Calculated properties

Calculations on a Si atom (bonded to 1 H at 1.70 Å and 4 Si at 2.32 to 2.46 Å; bonded to the added H; 7.9 Å into the Si from the interface) at interstitial H (charge -1; 9.0 Å into the Si from the interface) in a stack of SiO2 on Si(001) under 1.5% biaxial compression with r2SCAN ΔSCF on HSE06 geometries (remark: atoms' shifts narrowly missed their lab check; one small model of the interface; the frozen core made Si's shifts 12% too large in test molecules) yield a Si 2p core-level shift relative to the same atom in the defect-free structure of -0.43 eV. Calculations on a Si atom (bonded to 4 C at 1.85 to 1.91 Å; 4.8 Å from the defect's centre; 5.8 Å into the 4H-SiC from the interface at the Si face (0001) of 4H-SiC) at interstitial H (charge -1; 2.5 Å into the 4H-SiC from the interface at the Si face (0001) of 4H-SiC) in a stack of SiO$_{2}$/4H-SiC structure (polar faces) after nitridation with HSE06 ΔSCF (remark: atoms' shifts narrowly missed their lab check; one small model of the interface; the frozen core made Si's shifts 12% too large in test molecules) yield a shift in the silicon 2p core-electron binding energy from its mean inside the pristine 4H-SiC of -0.48 eV. With r2SCAN ΔSCF, we obtain for a complex of a substitutional Te dopant and a substitutional Al dopant in diamond cubic Si (Fd$\bar{3}$m, cubic) (charge +1, atom: Si with 3 Si at 2.34 to 2.35 Å and 1 Te at 2.60 Å, 2.6 Å from the defect) (remark: such values missed their lab check; one k-point can split like atoms by about 0.3 eV; the frozen core may make Si's shifts 10 to 20% too large) a Si 2p BE shift vs. pristine crystal of 0.97 eV, an initial-state Si 2p binding-energy shift with respect to the pristine crystal of 1.03 eV and a final-state term of the Si 2p CLS (referenced to the defect-free bulk) of -0.06 eV.